Formula	Symmetry	Method	Shear modulus [GPa]	Young's modulus [GPa]	measured
Cd2MnTe3	I-4m2	r²SCAN+rVV10	13	35	-
RuLa2C4	Ibam, orthorhombic	r2SCAN meta-GGA	46	124	-
hexagonal SnMn3	-	r2SCAN meta-GGA	48	120	-
CoCs2SiO4	Cmc21, orthorhombic	r²SCAN+U	14	37	-
NiSr6	Pnma, orthorhombic	DFT (PBEsol)	9	22	-
AlSiP	R3m	r2SCAN meta-GGA	55	138	-
Be3Co	I4/mmm, tetragonal	r2SCAN meta-GGA	108	266	-
Zr2HfN4	Cmcm, orthorhombic	r2SCAN meta-GGA	119	305	-
V2ZrO6	Cm, monoclinic	r²SCAN+U	75.4	196	-
Cd2GeSiAs4	I-4, tetragonal	r2SCAN meta-GGA	33	84	-
Cu2YP2	P-3m1, trigonal	r2SCAN meta-GGA	47	123	-
ZnCdMg2S4	Pmn21, orthorhombic	r²SCAN+rVV10	22	58	-
Al8Cr4Nd	I4/mmm, tetragonal	r2SCAN meta-GGA	84	196	-
CoFeZr	Imma, orthorhombic	r2SCAN meta-GGA	68	176	-
Cd2Si2AsP3	C2, monoclinic	r2SCAN meta-GGA	40	103.5	-
C14S4F8	P21/c, monoclinic	r²SCAN+D4	4	11	-
CdBeGe2As4	I-4, tetragonal	r²SCAN+rVV10	42	104	-
fct PtCo	-	r2SCAN meta-GGA	98	258	PtCo (phase not stated): Young's modulus 196.13 GPa (tempered after quenching, partly ordered)
AlSiCN	Pmm2	r²SCAN+rVV10	158	380	-
paraelectric SbSI	Pnma	r²SCAN+rVV10	12	31	-
Al10MgO16	P2/m, monoclinic	r2SCAN meta-GGA	125	314	-
GaInCu2S4	I-42m, tetragonal	r²SCAN+rVV10	32	85	-
RuCo3La2Ge4	P-4m2, tetragonal	r2SCAN meta-GGA	68	171	-
Mn2RaSb2	P-3m1, trigonal	r2SCAN meta-GGA	25	62	-